Crystal & Space group & System & Functional & Remark & Result \\
\hline
AgCu$_2$Sn & Pm & - & DFT-PBE & - & atomic volume 16.3 A^3/atom \\
Ba$_2$CaTi$_3$O$_9$ & Amm2 & under biaxial strain of -0.75% in the (001) plane & rigid-ion Morse (force field) & doubtful & strain-induced change in total energy 1.525 meV atom⁻¹; avg. in-plane stress (+ = tension) -2.668 GPa \\
K2MgNiF6 & P4/mmm & - & DFT-r2SCAN & - & magnetic moment per atom 0.00 μ_B/atom \\
Ta$_2$Nb$_2$AsP$_3$ & C2 & +1% axial strain in the [100] direction & DFT-r2SCAN & - & first-shell P bond distance (max.) 2.588 Å; mean transverse strain ε$_{trans}$ -0.226 % \\